Calculated properties

At the DFT-PBEsol level, LaO₃Y [P3m1, No. 156] shows a length of lattice vector a of 3.779 angstrom, a unit cell dimension c of 5.912 angstrom, a density ρ of 6.263 g cm⁻³, a mean NN distance of 2.308 angstrom, a minimum distance from Y to its nearest neighbors of 2.204 angstrom and a distance from Y to its farthest first-shell neighbor of 2.227 angstrom.

At the DFT-PBEsol level, Cu₃S₂Se [P-6m2, No. 187] (+1.2% uniaxial strain parallel to [0001]) shows a length of lattice vector a of 3.784 angstrom, a unit cell dimension c of 16.75 angstrom, a density ρ of 5.334 g cm⁻³, a mean NN distance of 2.242 angstrom, a minimum distance from S to its nearest neighbors of 2.185 angstrom and a distance from S to its farthest first-shell neighbor of 2.330 angstrom.

At the DFT-PBEsol level, Ge₂SnTe₃ [P3m1, No. 156] shows a length of lattice vector a of 4.240 angstrom, a unit cell dimension c of 10.67 angstrom, a density ρ of 6.466 g cm⁻³ and a mean NN distance of 2.908 angstrom.

At the DFT-PBE level, Co₈Nb₃Ta [R3m, No. 160] shows a length of lattice vector a of 4.752 angstrom, a unit cell dimension c of 23.27 angstrom, a density ρ of 10.19 g cm⁻³, a mean NN distance of 2.499 angstrom, a minimum distance from Ta to its nearest neighbors of 2.764 angstrom and a distance from Ta to its farthest first-shell neighbor of 2.934 angstrom.

At the DFT-r2SCAN level, Hf2Ti3N5 [Immm] (-1.6% biaxial strain in the (001) plane) shows a length of lattice vector a of 3.040 angstrom, a lattice parameter b of 4.302 angstrom, a unit cell dimension c of 15.58 angstrom, a density ρ of 9.302 g cm⁻³, a mean NN distance of 2.134 angstrom and a minimum distance from Hf to its nearest neighbors of 2.151 angstrom.

At the PBE+U level, YCoF6 [P42/mcm] shows a length of lattice vector a of 4.883 angstrom and a unit cell dimension c of 8.229 angstrom.

According to DFT-PBEsol, AlInO₃ [C2/m, No. 12] has a length of lattice vector a of 12.84 angstrom, a lattice parameter b of 3.173 angstrom, a unit cell dimension c of 5.924 angstrom, a density ρ of 5.324 g cm⁻³, a mean NN distance of 1.843 angstrom and an angle between the a and c axes of the conventional cell of 101.2 °.

At the DFT-PBE level, Na2LiBi3S6 [P2/m] shows a length of lattice vector a of 6.856 angstrom, a lattice parameter b of 4.064 angstrom, a unit cell dimension c of 9.822 angstrom, a density ρ of 5.297 g cm⁻³, a mean NN distance of 2.739 angstrom and an angle between the a and c axes of the conventional cell of 92.17 °.